| Compound | Space group | System | Theory | Energy per atom referenced to the P$\bar{3}$m1-ordered phase with 20% unlike pairs [meV per atom] |
|---|---|---|---|---|
| hexagonal W$_{2}$SSe$_{3}$ | P$\bar{6}$m2 | ordered P$\bar{6}$m2 structure with 20% unlike-atom pairs | GFN1-xTB (tight binding) | 0.718 |